Calculated properties

PdAgZn2 [Fm-3m, #225]; DFT-r2SCAN; unit cell dimension a: 6.168 Å
K2Ni4Te3Se [Amm2, #38]; HISS; density of states within about 0.4 eV of the Fermi energy: 0.304 states/eV per atom
Mo3S2Se4, sheet; r2SCAN+D3(BJ)-ATM (remark: doubtful); EA: 3.88 eV
In6P5As [Pm, #6], substitutional S on the P site (site 2 of 5), substitution level 1/10; DFT-HSE06; calculated largest gap near EF: 0.824 eV; calculated highest occupied to lowest unoccupied eigenvalue gap: 0.000 eV
RbSbS2 [P-1], As substituting for S (site 4 of 4), 1 in 16; DFT-HSE06 (remark: doubtful: the result may have an error that comes from the set-up or the analysis); max. atomic spin moment ms: 0.465 μ_B
Fe2PtNi [R-3m, #166], (10-10) face, 6.0 Å slab; DFT-PBEsol; calculated VBM–CBM gap: 0.00 eV
Sr4Zn2Sb3P [Cm, #8]; AM05; CBM effective mass: 0.68 m_e
Sr4Ca3Zn2 [C2/m], (010) surface, 6.3 Å film; DFT-HSE06 (remark: doubtful: it includes the strain energy of another functional's geometry); surface energy: 0.46 J m-2
AgNCO [R-3, #148], substitutional Fe on the Ag site, substitution level 1/6; r2SCAN+rVV10; calculated largest gap near EF: 1.034 eV; calculated highest occupied to lowest unoccupied eigenvalue gap: 1.034 eV
Nb2CuCS2 [P3m1, #156]; DFT (LDA) (remark: doubtful: it includes the strain energy of another functional's geometry); formation energy: -0.91 eV atom⁻¹
RhRu6 [C2/m, #12]; DFT-r2SCAN; density of states within about 0.4 eV of the Fermi energy: 1.032 states/eV per atom
Cd7ZnSe5Te3 [P3m1], neutral Te-on-Se antisite (site 3 of 5), 48-atom cell; DFT-PBEsol; calculated highest occupied to lowest unoccupied eigenvalue gap: 0.071 eV
Li2TlMnBr6 [P-1, #2]; DFT-r2SCAN; unit cell dimension a: 6.584 Å; b-axis length: 6.635 Å; cell length c: 8.460 Å
AuCu3 [P63/mmc, #194], substitutional Co on the Cu site, substitution level 1/18; r2SCAN+rVV10 (remark: doubtful); density of states within about 0.4 eV of the Fermi energy: 0.337 states/eV per atom; total magnetic moment per cell: 1.814 μ_B
Cd4Zn4Te3S5 [Cm, #8]; Stillinger-Weber (force field); aggregate shear-wave velocity VS: 2.576 km/s; Debye temperature (elastic): 290.9 K
silver antimony telluride [P-3m1, #164], neutral antisite Ag on the Sb sublattice (site 1 of 2), 36 atoms/cell; r2SCAN+SOC; density of states within about 0.4 eV of the Fermi energy: 0.423 states/eV per atom
PdCu3Ga3 [P63/m, #176], (0001) face, 10.4 Å slab; DFT-r2SCAN; surface energy: 1.04 J m-2
NbFe4B2 [Cmmm, #65]; MACE-MPA-0 (machine-learned potential) (remark: doubtful: it relaxed to a cell whose proportions differ from the given one's by over 8%); formation energy: -0.31 eV atom⁻¹
Fe2Ir4Pt3 [C2/m, #12]; DFT-HSE06 (remark: not the ground state); total magnetic moment per atom: 0.99 μB per atom
Ta2Al [I41/amd], W substituting for Ta (next to 6 Al and 6 Ta), 1 in 16; DFT-HSE06; energy of substitution: 0.79 eV
SnGe2C [P-6m2, #187], neutral native C interstitial, 32 atoms/cell; HISS (remark: doubtful); max. atomic spin moment ms: 0.291 μ_B
Zr4CoAg [P4/mmm, #123]; DFT-HSE06; total magnetic moment per atom: 0.21 μB per atom
RbHgTlCl6 [P312, #149], (11-20) face, 13.6 Å slab; DFT-PBEsol; surface energy: 0.10 J m-2
V4Fe5Ga [P4/mmm], (110) surface, 6.0 Å film; DFT-PBEsol; WF: 4.79 eV
Au3Ge2 [P-1, #2], (100) face, 4.9 Å slab; BEEF-vdW (remark: doubtful); density of states within about 0.2 eV of the Fermi energy: 0.483 states/eV per atom
Sc5Co2 [C2/c]; SOGGA; density of states within about 0.4 eV of the Fermi energy: 1.144 states/eV per atom
A15 V3Sn; DFT-PBEsol; density of states within about 0.4 eV of the Fermi energy: 1.369 states/eV per atom
ScHfP2 [I41/amd, #141], (110) face, 7.4 Å slab; DFT-PBEsol; density of states within about 0.2 eV of the Fermi energy: 0.498 states/eV per atom
Cu2CdSnSTe3 [Cm, #8], substitutional Se on the Te site (site 2 of 2), substitution level 1/12; DFT-r2SCAN; energy of substitution: -0.35 eV
ordered Hf0.75Zr0.25O2 [Amm2, #38], neutral vacancy on the O sublattice (site 5 of 6), 24 atoms/cell; DFT-HSE06; maximum host-atom displacement: 0.075 Å
NbWAlC [P-3m1, #164], neutral antisite Al on the Nb sublattice, 32 atoms/cell; DFT-r2SCAN; mean radial displacement of the defect's first coordination shell (positive outward): -0.020 Å; maximum host-atom displacement: 0.030 Å
Sc4BiTeS2 [Pmmm, #47]; PET-OMat-S (machine-learned potential); V/N: 22.5 A^3/atom